Simulation summary

Na2ThP2 [P-3m1], (10-11) surface, 10.1 Å film by PBEsol -> specific surface energy 0.56 J/m²
(110)-oriented In2AuBa8 surface [C2/m], 11.2 Å film by r²SCAN -> specific surface energy 0.45 J/m²
(001)-oriented Cu2Pt surface [I41/amd], 16.7 Å film by MEAM (force field) -> specific surface energy 2.01 J/m²
(10-10)-oriented Sn2Ir2Mg surface [P-3m1], 11.6 Å film by PBEsol -> specific surface energy 1.64 J/m²
(001)-oriented Rh2V surface [Pnma], 15.3 Å film by HSE06 (remark: doubtful: it includes the strain energy of another functional's geometry) -> specific surface energy 2.45 J/m²
(100)-oriented Nb2BaO6 surface [Pbam], 6.1 Å film by MACE-MPA-0+D3(BJ) (machine-learned potential) -> specific surface energy 0.94 J/m²
(100)-oriented AuNaO2 surface [Cmcm], 7.2 Å film by r²SCAN -> specific surface energy 0.28 J/m²
(110)-oriented NiPt3Fe2 surface [P4/mmm], 5.7 Å film by r²SCAN -> specific surface energy 2.25 J/m²
(001)-oriented CuZr4Se4S4 surface [F-43m], 15.6 Å film by HSE06 (remark: doubtful: it includes the strain energy of another functional's geometry) -> specific surface energy 0.42 J/m²
(001)-oriented Sn2PdMg2 surface [I41/amd], 14.7 Å film by HISS (remark: doubtful: it includes the strain energy of another functional's geometry) -> specific surface energy 0.86 J/m²
(100)-oriented ZnLiNaO2 surface [C2/m], 15.8 Å film by HSE06 -> specific surface energy 0.48 J/m²
(100)-oriented Al2In3P2As3 surface [Imm2], 8.2 Å film by HSE06 -> specific surface energy 0.67 J/m²
(11-20)-oriented Hf2CSe surface [P63/mmc], 5.1 Å film by PBEsol -> specific surface energy 2.36 J/m²
(001)-oriented CaSr4O5 surface [I4/m], 10.1 Å film by rigid-ion Morse (force field) -> specific surface energy 0.61 J/m²
(11-20)-oriented Ga5Sr surface [P6/mmm], 9.1 Å film by optB88-vdW (remark: doubtful: it includes the strain energy of another functional's geometry) -> specific surface energy 0.70 J/m²
(110)-oriented ZnCuNiRh surface [F-43m], 6.1 Å film by MACE-MPA-0 (machine-learned potential) -> specific surface energy 1.52 J/m²
(010)-oriented SnAg2Se2Te surface [Cmc21], 11.3 Å film by PBEsol -> specific surface energy 0.21 J/m²
(0001)-oriented ZnCuAs surface [P-3m1], 14.4 Å film by HSE06 (remark: doubtful: it includes the strain energy of another functional's geometry) -> specific surface energy 0.62 J/m²
(10-10)-oriented Zr6CN2 surface [P-31m], 4.9 Å film by PBEsol -> specific surface energy 2.06 J/m²
(110)-oriented Y6AsN2S2 surface [C2/m], 10.6 Å film by r2SCAN+D3(BJ) -> specific surface energy 1.32 J/m²
(110)-oriented IrGeP surface [Pmn21], 10.1 Å film by GAM -> specific surface energy 0.95 J/m²
RbKCdO2 [I4mm], (110) surface, 8.5 Å film by PBEsol -> specific surface energy 0.17 J/m²
(110)-oriented GaIrRuCr surface [F-43m], 6.3 Å film by LDA (remark: not the ground state; doubtful: it includes the strain energy of another functional's geometry) -> specific surface energy 2.69 J/m²
NpO2 [Fm-3m], (110) surface, 9.4 Å film by r²SCAN -> specific surface energy 1.38 J/m²